crystal & case & theory & remark & result \\
\hline
surface-hydroxylated (-111)-oriented monoclinic HfO2 carrying 2.3 terminally bound and 2.3 bridged OH per nm² & tetrakis(dimethylamido)hafnium adsorbed on a full inhibitor layer of aniline (bound by aniline + OH* → C6H6N* + H2O; 4.6 per nm²), less one molecule per cell,, supercell area 1.31 nm², p_gas = 10 Pa & transition-state theory on optB88-vdW//r2SCAN+rVV10 & not checked against measurements; with estimated vibrations & log10(equilibrium coverage) of the molecularly adsorbed species at 250 °C, as a fraction of sites and with reactions neglected -6.9 \\
clean Cu(111) & reaction Cu(dmap)2 → C10H23CuN2O2* + H* (by C-H scission; Cu(dmap)2 = bis(1-dimethylamino-2-propoxo)copper), simulation cell cross-section 1.48 nm² & rev-vdW-DF2//r2SCAN+rVV10 & r2SCAN+rVV10 missed its lab check on barriers & ETS − E(separated reactants) -1.25 eV \\